Simulation summary

compound  case  theory  remark  result
adlayer of chd on Ir(100)  1.86 nm² cell, chd: 1,3-cyclohexadiene  r2SCAN+rVV10//rev-vdW-DF2  not checked against measurements  average adsorption energy per adsorbate at a coverage of 0.5 nm⁻² (negative if bound) -3.42 eV; average adsorption energy per adsorbate at a coverage of 1.1 nm⁻² (negative if bound) -3.39 eV; average adsorption energy per adsorbate at a coverage of 1.6 nm⁻² (negative if bound) -3.36 eV; average adsorption energy per adsorbate at a coverage of 2.1 nm⁻² (negative if bound) -3.34 eV; average adsorption energy per adsorbate at a coverage of 2.7 nm⁻² (negative if bound) -3.25 eV
surface-bound CH3 on the mixed Al/Ru-terminated (110) plane of RuAl  supercell area of 1.01 nm²  RPBE//rev-vdW-DF2  not checked against measurements  average adsorption energy per adsorbate at a coverage of 10.9 nm⁻² (negative if bound) -0.92 eV; average adsorption energy per adsorbate at a coverage of 11.8 nm⁻² (negative if bound) -0.74 eV